Calculated properties

At the DFT-PBE level, Zr₂CoP (P2₁/m) shows an average distance d_avg from Zr to the 7 nearest atoms of 2.750 Å. At the DFT-PBEsol level, ordered Zr₀.₅Ti₀.₅Si (Pmc2₁) (4 + 4 superlattice) shows an average distance d_avg from Zr to the 7 nearest atoms of 2.742 Å.